{"formula": "La2AuO2", "sg": "I4/mmm", "xc": "r²SCAN", "magnitude of the Au quadrupole coupling constant [MHz]": 444, "highest ν_NQR(Au) [MHz]": 222}
{"formula": "gallium iridium chloride GaIrCl6", "sg": "C2", "xc": "r2SCAN+rVV10", "main component V_zz of the EFG tensor at Ir [×10²¹ V/m²]": 0.85, "η of the EFG at Ir": 0.52, "magnitude of the Ir quadrupole coupling constant [MHz]": 16.7, "highest ν_NQR(Ir) [MHz]": 8.73}
{"formula": "manganese indium gallium oxide MnInGaO4", "sg": "Imma", "xc": "r2SCAN+U", "rms atomic displacement of manganese per Cartesian direction at 0 K [angstrom]": 0.043, "rms atomic displacement of indium per Cartesian direction at 0 K [angstrom]": 0.033, "rms atomic displacement of gallium per Cartesian direction at 0 K [angstrom]": 0.036, "rms atomic displacement of oxygen per Cartesian direction at 0 K [angstrom]": 0.054}
{"formula": "La6PdZn intermetallic", "sg": "I4/mmm", "xc": "r²SCAN", "highest ν_NQR(Zn) [MHz]": 2.43}
{"formula": "CsPbBr3 (100) (Pm-3m) on top of AlGaAs2 (100) (P-4m2) [zincblende (110)]", "xc": "r2SCAN+rVV10 with HSE06 band edges", "remark": "this method missed its lab check", "CBO (CsPbBr3 − AlGaAs2) [eV]": -1.37}
{"formula": "barium gold bismuth iodide Ba4AuBiI2", "sg": "P2/m", "xc": "r2SCAN+rVV10", "D(E_F) with spin-orbit interaction [per eV per atom]": 0.30}
{"formula": "ruthenium boride Ru2B3", "sg": "P63/mmc", "xc": "r2SCAN + spin-orbit coupling", "remark": "The undoped crystal's own electrons and holes change the coefficient by 10 μV/K or more up to 10²¹ per cm³ at 300 K, up to 10²¹ at 600 K and up to 10²¹ at 900 K, and the second set's often at heavier doping and lower temperature too. Those values hang on the overlap, and on giving electrons and holes the same relaxation time. r2SCAN can close a real gap", "intrinsic S_aa(300 K) [μV/K]": 1, "intrinsic S_aa(600 K) [μV/K]": 2, "intrinsic S_aa(900 K) [μV/K]": 3, "undoped thermopower at 300 K with ∇T along c [μV/K]": 5}
{"formula": "Ba3Pt2Sn4 intermetallic", "sg": "C2/m", "xc": "r²SCAN", "main component V_zz of the EFG tensor at Pt [×10²¹ V/m²]": 11.6, "η of the EFG at Pt": 0.14}
{"formula": "zinc aluminum selenide (ZnAl2Se4)", "sg": "Fd-3m", "case": "n-type conduction", "xc": "HSE06 + spin-orbit coupling", "(S²σ/τ)_max at T = 300 K subject to abs(S) ≥ 100 μV/K [×10¹⁰ W/(m K² s)]": 8.7}
{"formula": "La4IrPtAu2 intermetallic", "sg": "P2/m", "case": "193Ir Mössbauer parameters", "xc": "r²SCAN", "Ir quadrupole splitting [mm/s]": -0.92, "main component V_zz of the EFG tensor at Ir [×10²¹ V/m²]": -5.92, "η of the EFG at Ir": 0.27}
{"formula": "Y3Zn2In intermetallic", "sg": "P4/mmm", "xc": "r²SCAN", "(ρλ)_max (worst transport axis) [×10⁻¹⁶ Ω m²]": 27.3}
{"formula": "CaTe (100) (Fm-3m)/Ga2S3 (010) (Cc)", "xc": "r2SCAN+rVV10", "interface dipole Δ [eV]": -0.68}
{"formula": "radium gadolinium iridium oxide Ra4GdIr3O12", "sg": "R-3m", "xc": "HSE06", "calculated band gap [eV]": 1.10}
{"formula": "WRh3Ir2 intermetallic", "sg": "Pmmn", "case": "193Ir Mössbauer parameters", "xc": "r²SCAN", "Ir quadrupole splitting [mm/s]": 1.54, "main component V_zz of the EFG tensor at Ir [×10²¹ V/m²]": 9.87, "η of the EFG at Ir": 0.22}
{"formula": "barium iridium zinc germanide BaIrZn2Ge", "sg": "P4/mmm", "case": "193Ir Mössbauer parameters", "xc": "r²SCAN", "Ir quadrupole splitting [mm/s]": 0.76, "main component V_zz of the EFG tensor at Ir [×10²¹ V/m²]": 4.90, "η of the EFG at Ir": 0.00}
{"formula": "RuOF2", "sg": "Immm", "xc": "r2SCAN+rVV10 shifted to the HSE06 gap", "long-wavelength refractive index": 3.09, "589 nm refractive index": 4.49, "Δn (long-wavelength limit)": 3.815, "refractive-index anisotropy at 589 nm": 7.855}
{"formula": "GexPd1−xS (x = 0.938)", "sg": "Pnma", "case": "statistically disordered mixed crystal", "xc": "r2SCAN+rVV10", "remark": "The cell didn't keep the structure that is given, since its layers have bonded to each other (one Pd-S contact between them has closed from 3.23 to 2.46 Å), so its values are those of a distorted form", "average Ge–S bond length [angstrom]": 2.43, "average Pd–S bond length [angstrom]": 2.36}
{"formula": "Ni2Si (100) (Pnma)/K3AuO (100) (Pm-3m)", "xc": "r2SCAN+rVV10", "shortest interatomic distance across the interface [angstrom]": 1.67, "interface dipole Δ [eV]": 2.87}
{"formula": "Nb4N5 (100) (I4/m)/Pd2Si (10-10) (P-62m)", "xc": "r2SCAN+rVV10", "W_sep [J/m^2]": 2.10, "shortest interatomic distance across the interface [angstrom]": 1.81, "Φ(Nb4N5) − Φ(Pd2Si) [eV]": -1.44}
{"formula": "Mn2FeNi intermetallic", "sg": "I-4m2", "xc": "r2SCAN + spin-orbit coupling", "orbital magnetic moment of iron with spins along c [μB]": 0.053, "orbital moment per Fe atom (M ∥ a) [μB]": 0.045}
{"formula": "SrZrPt2 intermetallic", "sg": "P4/mmm", "xc": "r²SCAN", "main component V_zz of the EFG tensor at Pt [×10²¹ V/m²]": -15.4, "η of the EFG at Pt": 0.00}
{"formula": "sodium manganese bromide Na2Mn2Br7", "sg": "C2/m", "xc": "r2SCAN+U+rVV10 shifted to the HSE06 gap", "589 nm refractive index": 1.43}
{"formula": "FePd (101) (P4/mmm)/PdF4 (010) (Fdd2)", "xc": "r2SCAN+rVV10", "remark": "this method failed a lab check: work of separation", "W_sep [J/m^2]": 3.89}
{"formula": "indium gallium zinc oxide (ZnInGaO4)", "sg": "R3m", "case": "Cr_Zn", "xc": "DD-RSH-CAM", "zero-phonon transition energy for hole capture by the q = +1 defect [eV]": 2.30}